crystal & symmetry & method & mean Al-site bond distance (CN = 8) [Å] \\
\hline
aluminum niobate (AlNbO4) & P2/c, No. 13 & GGA-PBEsol & 2.181 \\